Computed values

We ran transition-state theory on HSE06-D3(BJ)//r2SCAN+rVV10 on the reaction O-H* + Si(nPr)(OMe)3 → O-Si(nPr)(OMe)2* + MeOH (Si(nPr)(OMe)3 = trimethoxy(propyl)silane) on a-HfO2 (6.7 OH/nm²) (1.19 nm² supercell, gas pressure 10 Pa) (remark: r2SCAN+rVV10 missed its lab check on sticking probabilities; one patch of a glass that a learned potential made; other bonds change too) and found that its log10 of the reverse rate constant in s⁻¹ (250 °C) is 3.1.
When a parallel bilayer of GaSe-type AlTe on InSe in AbbA CaaC stacking (sites labeled bottom to top, uppercase for anions and lowercase for cations, strained to the same lattice parameter) is calculated with r2SCAN+rVV10 (remark: not checked against measurements), the energy relative to AbbA BccB stacking is 2.12 meV per unit cell, the interlayer spacing between the facing atomic planes is 3.357 Å, the electrostatic potential step (vacuum above minus below) is 117.9 mV, the interlayer shear mode of rigid layers is 12.5 cm-1, the interlayer breathing mode of rigid layers is 23.0 cm-1 and the electron transfer from the lower layer to the upper is -3.17 ×10¹² cm⁻².
When the etch step *MoO2 + *F → MoO2F(g) (the Mo is an adatom, and takes F from the terrace) on Mo(110) with its terrace covered by 3.6 F per nm² (simulation cell with a 1.12 nm² cross-section parallel to the surface) is calculated with r2SCAN+rVV10 (remark: not checked against measurements; the open-shell product is less sure), the reaction energy (to the separated products) is 5.67 eV, the desorption energy of the gaseous product is 4.84 eV and the desorption energy of the gaseous product (from its lowest adsorbed form found) is 5.51 eV.
When the pre-reaction complex of the gas-phase silylation RhCl(CO)2 + SiH4 → Rh(SiH3)(CO)2 + HCl (calculated as a singlet) is calculated with ωB97X-D3(BJ), the H-Cl distance (bond that the reaction forms) is 2.75 Å and the H-Cl Mayer bond order (bond that the reaction forms) is 0.00.
When the gas-phase reaction CdF → Cd + F is calculated with CCSD(T)//PBE0-D3(BJ), the bond dissociation enthalpy at 298 K is 232.6 kJ/mol.
When wurtzite GaN co-doped with Li (4.17% of cation sites) and Zr (8.33% of cation sites) (relaxed lattice parameters and positions (zero stress), one Ga42Zr4Li2N48 SQS, no configurational averaging) is calculated with r2SCAN+rVV10, the mean Bader charge of Ga is 1.66 e, the mean Bader charge of Zr is 2.31 e, the mean Bader charge of Li is 0.88 e and the mean Bader charge of N is -1.68 e.
We ran ωB97X-D3(BJ) on gaseous GeH3(OtBu)⁻ (doublet, anion of: (tert-butoxy)germane) (remark: the ion is at best metastable) and found that its shortest Ge-H distance (center to ligand) is 1.565 Å, its longest Ge-H distance (center to ligand) is 1.680 Å, its Ge-O distance is 2.035 Å, its smallest H-Ge-H angle is 97 degrees, its largest H-Ge-H angle is 105 degrees and its smallest H-Ge-O angle is 89 degrees.
We ran PBE0-D3(BJ)/SMD//B3LYP-D4 with no outer waters on the aqueous conversion of [Co(S2O3)(H2O)5] (octahedral, quartet, ligand bound by 1 S) to [Co(S2O3)(H2O)3] (trigonal bipyramidal, quartet, ligand bound by 1 S and 1 sulfuryl O) (balanced by liquid water; ligand, in any protonation state: thiosulfate) (remark: not checked against measurements) and found that its standard Gibbs energy change at 25 °C is 4.1 kJ/mol.
When Sr_Al in w-aluminium nitride (in the q = -1 charge state) is calculated with r²SCAN, the on-site force constant of Sr (softest direction) is 16.7 eV/Å², the on-site force constant of Sr (intermediate direction) is 17.7 eV/Å² and the on-site force constant of Sr (stiffest direction) is 17.7 eV/Å².
When an In atom (bonded to 6 O; 3.59 Å from the defect) at interstitial H (charge -1; as H on metal; nearest metals Zn at 1.6 Å, In at 1.8 Å, Ga at 2.5 Å, Zn at 3.0 Å and In at 3.2 Å) in non-crystalline InGaZnO4 formed by cooling at 270 kelvin per picosecond is calculated with LAK on r2SCAN geometries (remark: such values missed their lab check, which had only other elements; a learned potential made the glass; usually not the lowest form at this charge), the quadrupole coupling C_Q of ¹¹⁵In is -250 MHz.
We ran rev-vdW-DF2 on Co(CO)3 adsorbed on O-precovered (2.7 nm⁻²) Si-terminated CoSi2(111) (1.12 nm² of surface per periodic cell) (remark: the surface itself rearranges) and found that its net Bader charge on the adsorbate is -0.23 e, its work function change on adsorption is -0.03 eV and its highest harmonic wavenumber of the adsorbate is 2043 cm-1.
We ran r2SCAN+rVV10 on an O atom (bonded to C) of intact adsorbed CoCp(CO)2 on amorphous Al2O3 with a surface fluorine density of 7.2 nm⁻² (adsorbed at a surface density of 0.90 × 10¹⁴ per cm²) (remark: one small patch, and a learned potential made the glass; the surface is metastable, as it has a lower form; a bond of the surface opens) and found that its bond length O-C is 1.15 Å and its height above the adsorbate-free surface's top heavy atom is 0.8 Å.
We ran r²SCAN on an In atom (bonded to 5 O and 1 H; to 6 O without the defect; 2.12 Å from the defect) at an O vacancy holding one H (charge +1; as H on metal; the missing O was bonded to 3 In and 1 Ga; nearest metals In at 1.9 Å, In at 2.2 Å, In at 2.6 Å, Ga at 2.7 Å and In at 3.8 Å) in amorphous indium gallium zinc oxide with an atomic ratio of In:Ga:Zn = 3:2:1 (remark: such values missed their lab check, which had only other elements; a learned potential made the glass; the sign means little, as η is near 1) and found that its quadrupole coupling C_Q of ¹¹⁵In is -156 MHz and its field-gradient asymmetry η is 0.96.
When the band of the symmetric Si-H stretch of SiH2 bonded to I and N (one mode per cell) at the reacting site after the step N-H* + SiH2I2 → N-SiH2I* + HI on β-Si3N4(0001) with 6.0 NH2 and 6.0 NH per nm² (1.5 nm² cell) is calculated with rev-vdW-DF2 (remark: not checked against measurements; the product may have lower forms), the infrared intensity (per cell, field normal to the surface) is 11 km/mol.
We ran PBE0-D3(BJ)//ωB97X-D3(BJ) on dissociative electron attachment to gas-phase TeOF2 yielding TeF2⁻ + O (remark: not checked against measurements) and found that its thermochemical threshold energy at 0 K is 1.95 eV.
We ran HSE06 on Nb_Mo in free-standing monolayer 2H-MoSe2 (remark: a lower bound, as the guest's own compounds aren't counted; not checked against measurements) and found that its formation energy when neutral (Mo-rich, with Nb from bcc Nb) is -0.47 eV and its formation energy when neutral (Se-rich, with Nb from bcc Nb) is -2.78 eV.